First-principles data

Task: estimate the MACE-MPA-0 (machine-learned potential) result for Co3GaC (Pm-3m).
Answer: bulk modulus 210 GPa

Q: What does MACE-MPA-0 (machine-learned potential) give for Ag6In2BiSb (P-6m2)?
A: The elastic constant C11 is 58.13 GPa, the elastic constant C12 is 58.07 GPa, the elastic constant C13 is 31.48 GPa, the elastic constant C33 is 84.86 GPa and the elastic constant C44 is 5.92 GPa.

Q: What does PET-OMAD-S (machine-learned potential) give for C6 Mo3 Ti2 W1 (P-3m1)?
A: The formation energy is -0.3 eV/atom.

Task: estimate the HSE result for HfSi5N8 (I-4) (+2% biaxial strain in the (001) plane).
Answer: lattice constant a 6.781 Å, lattice constant c 6.399 Å, density 4.865 g/cm³, mean distance to the nearest neighbour 1.759 Å, shortest distance from N to its first shell of neighbours 1.709 Å and longest distance from N to its first shell of neighbours 1.825 Å

Task: estimate the HSE result for Bi1 Pd2 Te3 (P-3m1).
Answer: calculated band gap 0.0 eV

Task: estimate the HSE result for Mg1 O6 Sr2 U1 (Fm-3m).
Answer: volume 14 Å³/atom

Task: estimate the HSE result for Cu1 Si1 Y1 (P4/nmm) (at 1.5 GPa).
Answer: calculated band gap 0.0 eV

Task: estimate the PET-MAD-S 1.6 (machine-learned potential) result for Al3B4N6As (R3m).
Answer: volume 9 Å³/atom

Q: What does PET-OMat-S (machine-learned potential) give for MnCo2Al (Pm-3m)?
A: The shear modulus (Hill average) is 94.23 GPa, the Young's modulus (Hill average) is 241.8 GPa, the highest zone-centre vibration of the computed cell is 377.2 cm⁻¹, the energy relative to the Fm-3m order is 36.50 meV/atom, the Poisson's ratio (Hill average) is 0.283 and the longitudinal speed of sound in a polycrystal is 6.589 km/s.

Q: What does PET-OMat-S (machine-learned potential) give for Bi2 P1 Sc4 Se1 (P4/mmm) (remark: without LO-TO splitting)?
A: The highest zone-center phonon is 255 cm-1.

Task: estimate the HSE result for BaPd2As2 (P4/mmm) (at 3 GPa).
Answer: density of states within about 0.2 eV of the Fermi level 0.204 states/eV per atom

Q: What does r²SCAN give for Ga1 Mn1 Rh1 Ru1 (R3m) (at 6 GPa)?
A: The density of states within about 0.4 eV of the Fermi level is 0.496 states/eV per atom and the largest spin moment on one atom is 3.554 μB.

Task: estimate the r²SCAN result for C1 Hf2 Mg2 (R-3m) (in the Hf2In2C lattice).
Answer: density of states within about 0.2 eV of the Fermi level 0.397 states/eV per atom

Task: estimate the r2SCAN0 result for As3 H4 Mn1 N1 S6 (R3) (under biaxial strain of +0.75% in the (0001) plane).
Answer: largest spin moment on one atom 4.606 μB

Task: estimate the GGA-PBEsol result for Ti8SiGeC4S2 (Imm2) (at 16 GPa).
Answer: density of states within about 0.4 eV of the Fermi level 0.301 states/eV per atom

Task: estimate the r²SCAN result for Tm2PdPtSb2 (P-4m2).
Answer: spin polarisation near the Fermi level -81.77 % and largest spin moment on one atom 1.737 μB

Task: estimate the HSE result for Li1 Lu1 Ni1 Pb1 (F-43m) (ε_biax = +1.5% in the (001) plane, all other strains zero).
Answer: calculated band gap 0.3 eV

Q: What does LDA give for Cs1 Cu1 Se1 (P6_3/mmc) (in the TlCuSe lattice)?
A: The calculated band gap is 0.7 eV.

Q: What does RPA@r2SCAN give for Au2 Nb1 (Immm) (remark: doubtful: it includes the strain energy of another functional's geometry)?
A: The formation energy is -0.1 eV/atom.

Q: What does GGA-PBEsol give for L12-ordered Au3Cu (ε_biax = +2% in the (110) plane, all other strains zero) (remark: doubtful)?
A: The density of states within about 0.2 eV of the Fermi level is 0.335 states/eV per atom and the mean Fermi velocity is 8.425 10⁵ m/s.

Q: What does optB88-vdW give for TaCoNi (Cmcm)?
A: The volume is 13 Å³/atom.

Q: What does SOGGA11-X give for I6 Pd1 S2 (P-1)?
A: The calculated band gap is 3.2 eV.

Task: estimate the TPSS result for Cr1 Ir3 (Pm-3m) (+1.5% uniaxial deformation along [111]).
Answer: magnetic moment 0.3 μB/atom

Q: What does GGA-PBEsol give for Cs2Li2HfS4 (C222)?
A: The formation energy is -1.4 eV/atom.